DFT results

[PET-OMat-S (machine-learned potential)] hexagonal ReFe9 [P-6m2]: shear modulus (VRH average) = 88.32 GPa, Hill-averaged Young's modulus = 216.7 GPa, second-order elastic constant C11 = 302.8 GPa, second-order elastic constant C12 = 137.8 GPa, second-order elastic constant C13 = 21.99 GPa, second-order elastic constant C33 = 252.3 GPa